## the reaction Mo(PF3)6* → Mo(PF3)5* + PF3* on Mo(110) precovered with 4.6 N per nm², 1.75 nm² cell
optB88-vdW//rev-vdW-DF2 results
remark: the same calculation in rev-vdW-DF2 missed its lab check on clean surfaces' barriers; the layer rearranges into a higher form than its reference, and a lower one may exist; an adsorbed state may be short-lived; the search may have missed a lower arrangement of the layer; only an estimate, as no saddle converged
reverse reaction barrier with respect to separately adsorbed products: 3.84 eV

## decomposition of surface-bound HCHO to surface-bound CH2 and O on Ru(0001) already carrying 11.8 O adatoms per nm², 1.02 nm² of surface per periodic cell
RPBE//rev-vdW-DF2 results
remark: the barrier may be too high, as the path starts above the reactants' lowest state; the layer rearranges into a higher form than its reference, and a lower one may exist
reverse reaction barrier with respect to separately adsorbed products: 1.35 eV
saddle-point energy with respect to the gaseous reactant: 1.85 eV
TS energy shift, covered minus clean surface, gas-referenced: 1.60 eV